At the r2SCAN+rVV10 level, a fcc Al(100)/cubic YSe(100) stack, fit 2 shows an ideal work of separation (W_sep) of 1.36 J/m², a shortest nearest-neighbor distance across the interface of 2.99 Å and a work function difference (Al minus YSe) of 1.52 eV.
According to r2SCAN+rVV10, a cubic Mg₂Sn(111)/cubic InP(111)A stack, fit 3 has an ideal work of separation (W_sep) of 1.08 J/m², a shortest nearest-neighbor distance across the interface of 2.59 Å and a dipole-induced potential shift at the interface of -0.635 eV.
According to r2SCAN+rVV10, a body-centered tetragonal In(001)/cubic ZrC(100) stack has an ideal work of separation (W_sep) of 1.55 J/m², a shortest nearest-neighbor distance across the interface of 2.30 Å and a work function difference (In minus ZrC) of -0.0530 eV.
At the r2SCAN+rVV10 level, a rhombohedral GaF₃(011̄2)/HfO₂(010) [Pbca] stack shows an ideal work of separation (W_sep) of 2.08 J/m², a shortest nearest-neighbor distance across the interface of 1.89 Å and a dipole-induced potential shift at the interface of 2.44 eV.
According to r2SCAN+rVV10, a rhombohedral KLuS₂(0001)/orthorhombic Bi₂O₂S(021) stack has an ideal work of separation (W_sep) of 0.719 J/m², a shortest nearest-neighbor distance across the interface of 2.60 Å and a dipole-induced potential shift at the interface of -2.42 eV.
According to r2SCAN+rVV10, a fcc Au(111)/hexagonal ZnS(0001)A [4H polytype] stack (remark: this method failed a lab check: work of separation) has an ideal work of separation (W_sep) of 1.07 J/m².
At the r2SCAN+rVV10 level, I-42d MgGeP2(110) on Fm-3m SnTe(110) shows an ideal work of separation (W_sep) of 0.623 J/m², a shortest nearest-neighbor distance across the interface of 2.54 Å and a dipole-induced potential shift at the interface of 0.341 eV.
At the r2SCAN+rVV10 level, a CrB-type TaB(010)/half-Heusler LiAlSi(110) stack (remark: this method failed a lab check: work of separation) shows an ideal work of separation (W_sep) of 3.70 J/m².
According to r2SCAN+rVV10, Pnma CaTiO3(001) on R-3m KPrO2(10-14) has an ideal work of separation (W_sep) of 0.731 J/m², a shortest nearest-neighbor distance across the interface of 1.83 Å and a dipole-induced potential shift at the interface of 1.89 eV.
At the r2SCAN+rVV10 level, a cubic AgCl(100)/monoclinic Bi₂O₃(101̄) stack shows an ideal work of separation (W_sep) of 0.541 J/m², a shortest nearest-neighbor distance across the interface of 2.19 Å and a dipole-induced potential shift at the interface of 1.07 eV.
According to r2SCAN+rVV10, Fm-3m Pt(110) on P63/mcm Zr5Si3(10-10) has an ideal work of separation (W_sep) of 5.83 J/m², a shortest nearest-neighbor distance across the interface of 2.34 Å and a work function difference (Pt minus Zr₅Si₃) of 1.69 eV.
According to r2SCAN+rVV10, F-43m BN(100) on I4/mmm Rb2HgO2(001) has an ideal work of separation (W_sep) of 0.710 J/m², a shortest nearest-neighbor distance across the interface of 1.40 Å and a dipole-induced potential shift at the interface of 3.32 eV.
At the r2SCAN+rVV10 level, P63/mmc Ti(0001) on Pm-3m ZrRu(111) shows an ideal work of separation (W_sep) of 4.89 J/m², a shortest nearest-neighbor distance across the interface of 2.30 Å and a work function difference (Ti minus ZrRu) of 0.445 eV.
At the r2SCAN+rVV10 level, a fcc Pt(110)/orthorhombic RuAs₂(010) stack, fit 2 (remark: this method failed a lab check: work of separation) shows an ideal work of separation (W_sep) of 2.71 J/m².
At the r2SCAN+rVV10 level, an orthorhombic PtO₂(110)/tetragonal SnO₂(100) stack shows an ideal work of separation (W_sep) of 0.954 J/m², a shortest nearest-neighbor distance across the interface of 2.03 Å and a dipole-induced potential shift at the interface of -0.0543 eV.
According to r2SCAN+rVV10, an orthorhombic AlInN₂(100) [wurtzite (11-20)]/orthorhombic SiS₂(010) stack has an ideal work of separation (W_sep) of 0.525 J/m², a shortest nearest-neighbor distance across the interface of 2.60 Å and a dipole-induced potential shift at the interface of 1.26 eV.
According to r2SCAN+rVV10, a MAX-phase Ti₂AlN(0001)/monoclinic SrGa₄O₇(110) stack (remark: this method failed a lab check: work of separation) has an ideal work of separation (W_sep) of 2.75 J/m².
According to r2SCAN+rVV10, an orthorhombic Ag₃Sn(100)/orthorhombic LaInO₃(110) stack (remark: this method failed a lab check: work of separation) has an ideal work of separation (W_sep) of 0.838 J/m².
At the r2SCAN+rVV10 level, a PuBr3-type DyCl₃(021)/orthorhombic Ta₃N₅(001) stack, fit 2 shows an ideal work of separation (W_sep) of 0.707 J/m², a shortest nearest-neighbor distance across the interface of 2.25 Å and a dipole-induced potential shift at the interface of 0.790 eV.
According to r2SCAN+rVV10, a fcc Pt(111)/δ-Ni₂Si(001) stack has an ideal work of separation (W_sep) of 4.59 J/m², a shortest nearest-neighbor distance across the interface of 2.31 Å and a work function difference (Pt minus Ni₂Si) of 0.829 eV.
At the r2SCAN+rVV10 level, an orthorhombic PtGeSe(010)/orthorhombic Cs₂P₃(111) stack shows an ideal work of separation (W_sep) of 0.493 J/m², a shortest nearest-neighbor distance across the interface of 3.44 Å and a dipole-induced potential shift at the interface of 2.73 eV.
At the r2SCAN+rVV10 level, a γ-Sr₂GeSe₄(010)/tetragonal CuGaS₂(110) stack, fit 2 shows an ideal work of separation (W_sep) of 0.666 J/m², a shortest nearest-neighbor distance across the interface of 2.47 Å and a dipole-induced potential shift at the interface of -1.52 eV.
According to r2SCAN+rVV10, a hexagonal Mg(0001)/tetragonal Ga₂AsP(112) [zincblende (110)] stack (remark: this method failed a lab check: work of separation) has an ideal work of separation (W_sep) of 1.12 J/m².
According to r2SCAN+rVV10, a rhombohedral Sr₂NBr(101̄4)/cubic SrTiO₃(110) stack has an ideal work of separation (W_sep) of 0.680 J/m², a shortest nearest-neighbor distance across the interface of 2.47 Å and a dipole-induced potential shift at the interface of -0.778 eV.
According to r2SCAN+rVV10, P-3m1 PtTe2(0001) on R-3m NaInSe2(10-11) (remark: this method failed a lab check: work of separation) has an ideal work of separation (W_sep) of 0.291 J/m².
At the r2SCAN+rVV10 level, a hexagonal SrIn₂P₂(0001)/tetragonal YPO₄(100) stack shows an ideal work of separation (W_sep) of 0.852 J/m², a shortest nearest-neighbor distance across the interface of 2.26 Å and a dipole-induced potential shift at the interface of 0.222 eV.
According to r2SCAN+rVV10, P-3m1 CaMg2Sb2(0001) on Fm-3m TmN(100) has an ideal work of separation (W_sep) of 0.891 J/m², a shortest nearest-neighbor distance across the interface of 2.16 Å and a dipole-induced potential shift at the interface of 0.751 eV.
At the r2SCAN+rVV10 level, the Ti-terminated PbTiO₃(100) (tetragonal perovskite structure)/Pd(111) interface (remark: this method failed a lab check: a work of adhesion's change between two substrates) shows a separation work of 1.36 J/m², an effective work of adhesion min(W_sep, 2γ_metal) of 1.36 J/m² and a contact angle (CA) of 106 degrees.
At the r2SCAN+rVV10 level, a hexagonal CrSb(101̄0)/orthorhombic Ru₂Si(001) stack shows an ideal work of separation (W_sep) of 2.85 J/m², a shortest nearest-neighbor distance across the interface of 2.53 Å and a work function difference (CrSb minus Ru₂Si) of 0.428 eV.
At the r2SCAN+rVV10 level, CuPd(110) on MoN(10−10) (δ-MoN structure) shows a separation work of 2.49 J/m², an effective work of adhesion min(W_sep, 2γ_metal) of 2.49 J/m², a contact angle (CA) of 74.0 degrees and an interfacial spacing d of 1.84 Å.
According to r2SCAN+rVV10, R-3m RbPrSe2(10-14) on P-43m Cu3VSe4(110) has an ideal work of separation (W_sep) of 0.743 J/m², a shortest nearest-neighbor distance across the interface of 2.29 Å and a dipole-induced potential shift at the interface of -0.724 eV.
According to r2SCAN+rVV10, a rhombohedral MoS₂(0001)/cubic Ge(100) stack, fit 2 has an ideal work of separation (W_sep) of 0.440 J/m², a shortest nearest-neighbor distance across the interface of 2.62 Å and a dipole-induced potential shift at the interface of 0.347 eV.